Calculated properties

According to MACE-MPA-0 (machine-learned potential), Lu2TaAsO8 in Cm has a Debye temperature (elastic) of 442.0 K.
According to SevenNet-0 (machine-learned potential), orthorhombic indium aluminum arsenide (In₃Al₂As₅) in Imm2 has a Debye temperature (elastic) of 239.4 K.
According to PBEsol, orthorhombic tungsten molybdenum silicide (WMoSi₄) in Cmmm has a Debye temperature (elastic) of 676.6 K.
According to MACE-MPA-0 (machine-learned potential), rhombohedral palladium platinum aluminum germanide (Pd₃PtAl₃Ge) in R3 has a Debye temperature (elastic) of 330.0 K.
According to PBE, orthorhombic In₂Ga₂P₃As in Cmm2 has a Debye temperature (elastic) of 324.5 K.
According to PET-OMAD-S (machine-learned potential), monoclinic SnSi₃CGe₃ in Cm has a Debye temperature (elastic) of 407.5 K.
At the PBE level, rhombohedral lithium tantalum niobium oxide (Li₂TaNbO₆) in R3 shows a Debye temperature (elastic) of 506.2 K.
At the PBE level, SiGe7 in P-43m shows a Debye temperature (elastic) of 353.6 K.
According to GFN1-xTB (tight binding), monoclinic In₆SbAs₄P in Cm has a Debye temperature (elastic) of 176.5 K.
According to SevenNet-0 (machine-learned potential), rhombohedral scandium indium gallium oxide (ScInGa₂O₆) in R3 has a Debye temperature (elastic) of 488.1 K.
At the CHGNet 0.3.0 (machine-learned potential) level, triclinic hafnium tungsten oxide (Hf₃WO₈) in P1 shows a Debye temperature (elastic) of 339.4 K.
According to PET-OMAD-S (machine-learned potential), trigonal Hf₃TiSi₂C₆ in P31m has a Debye temperature (elastic) of 389.5 K.
At the PBEsol level, CuAu-ordered AlGaAs₂ shows a Debye temperature (elastic) of 352.7 K.
According to SevenNet-l3i5 (machine-learned potential), tetragonal Y₂VPO₈ in I4̄m2 has a Debye temperature (elastic) of 487.6 K.
At the PET-OMAD-S (machine-learned potential) level, orthorhombic Zn₄Te₃Se in Amm2 shows a Debye temperature (elastic) of 226.9 K.
According to rev-vdW-DF2, CsSrBr2Cl in Pm has a Debye temperature (elastic) of 159.2 K.